Calculated properties

| Compound | Space group | Case | Theory | Remark | N(E) within ~0.4 eV of E$_F$ [states/eV per atom] |
|---|---|---|---|---|---|
| Zr2TiN3 | P-3m1 | - | rev-vdW-DF2 | - | 0.356 |
| ordered Ba$_{0.5}$Sr$_{0.5}$Si$_2$ | P2/m, #10 | arsenic-for-silicon substitution (site 1 of 2), on 1 of 16 sublattice sites | PBE | - | 0.311 |
| NbCrAlC | P6$_3$mc, #186 | germanium-for-carbon substitution, on 1 of 8 sublattice sites | LDA | - | 0.621 |
| WMoCuAl5 | P4/mmm | Ta substituting for Mo, 1 in 4 | PBE | - | 0.196 |
| WP$_2$ | Cmc2$_1$, #36 | neutral phosphorus vacancy (4-fold site), supercell size: 36 atoms | optB88-vdW | - | 0.324 |
| WCuAl$_4$ | Cmme, #67 | iron-for-copper substitution, on 1 of 6 sublattice sites | PBE | - | 0.397 |
| Ge$_3$Si$_2$C | Imm2, #44 | bismuth-for-germanium substitution (next to 2 C), Bi doping level: 16.7% | PBEsol | - | 0.161 |
| NbWSe$_2$Te$_2$ | P-6m2, #187 | neutral selenium vacancy, supercell size: 24 atoms | rVV10 | doubtful: the average over energy may be far from the value at the Fermi level itself, and can even change the other way | 0.640 |